Simulation summary

copper zinc aluminum sulfide CuZn2AlS4 (space group #82)
functional: r2SCAN
average electron effective mass: 0.23 m0

ZrNI (space group #166)
functional: r²SCAN+rVV10
average electron effective mass: 0.84 m0

Pb2AlSbO6 (space group #160)
functional: r2SCAN
average electron effective mass: 0.37 m0

sodium bismuth oxide NaBiO2 (space group #15)
functional: r2SCAN
average electron effective mass: 0.42 m0

silver magnesium scandium bromide AgMgScBr6 (space group #149)
functional: r2SCAN
average electron effective mass: 4.56 m0

indium sulfide InS (space group #91)
functional: r²SCAN+rVV10
average electron effective mass: 0.33 m0
measured: InS (orthorhombic, Pnnm): electron mass 0.4 m_e

Ba2ZnWO6 (space group Fm-3m)
functional: r2SCAN
average electron effective mass: 1.58 m0

α-ZrI2 (space group P21/m)
functional: r²SCAN+rVV10
average electron effective mass: 1.07 m0